| Formula | Space group | System | Theory | Remark | Result |
|---|---|---|---|---|---|
| wurtzite-stannite Ag2ZnSiS4 | - | biaxially strained by -2% in the (001) plane | PBEsol | - | frequency of the lowest Γ-point optical mode (negative values denote imaginary frequencies) 35.70 cm^-1; mean electronic dielectric constant ε_∞ 6.933; directionally averaged long-wavelength refractive index 2.633 |
| HfTi3Ga4Sb4 | I4mm | - | r2SCAN | without LO-TO splitting | highest phonon wavenumber at q = 0 (without LO–TO splitting) 254 cm^-1 |
| MgZrO3 | R-3c | - | MACE-MPA-0+D3(BJ) (machine-learned potential) | - | V/N 12.2 Å3/atom |
| Au2In | I4/mmm | - | HSE06 | doubtful: it includes the strain energy of another functional's geometry | E_form -0.17 eV atom⁻¹ |